Computed values

When AlBrPRb (Cc) (+1.5% biaxial strain in the (100) plane) is calculated with r2SCAN, the hole effective mass (harmonic mean over directions) is 2.234 m_0.